Rh_{Zr} in AlB2-type zirconium diboride (substitution level 1/8) was studied in LDA, where its density of states N(E) averaged over approximately E_F ± 0.4 eV equals 0.223 states/eV per atom.